The nearest metal to an H on metal at an O vacancy holding one H (charge +1) in amorphous In2O3 was studied in HSE06 ΔSCF on r2SCAN geometries (remark: not checked against measurements; a learned potential made the glass; some sites include a lasting rearrangement of the glass), where its scatter (1σ) of the core-level In 3d binding-energy shift (over 21 sites where that is In) equals 0.23 eV.